formula & symmetry & functional & energy offset between the first and second valence bands [eV] \\
\hline
monoclinic TlRhBr6 & C2/m, No. 12 & r2SCAN+rVV10 & 0.15 \\
K3Bi2(PO4)3 & C2/c & r²SCAN & 0.00 \\
rhombohedral Ga(OH)3 & R-3, No. 148 & r²SCAN & 0.00 \\
orthorhombic Sr(HF2)2 & Fddd, No. 70 & r²SCAN & 0.00 \\
monoclinic RbBS3 & P2_1/c, No. 14 & r²SCAN & 0.06 \\
monoclinic K5PaS5 & C2/m, No. 12 & r2SCAN+rVV10 & 0.00 \\
triclinic C7H12NO5P & P-1, No. 2 & r2SCAN+rVV10 & 0.04 \\
α-B & R-3m & r²SCAN & 1.81 \\
Na3Sr2TaS6 & C2/m & r²SCAN & 0.00 \\
trigonal Cs3CaSn2Br9 & P-3m1, No. 164 & r2SCAN+rVV10 & 1.76 \\
trigonal Cs3BiSb2O6 & P-3m1, No. 164 & r²SCAN & 1.16 \\
orthorhombic C7H3N3O4 & Pbcn, No. 60 & r2SCAN+rVV10 & 0.00 \\